Computed values

| compound | method | C12 [GPa] | C13 [GPa] | C33 [GPa] | C44 [GPa] |
|---|---|---|---|---|---|
| rutile hafnium dioxide | PBEsol | 196.2 | 152.2 | 473.6 | 102.7 |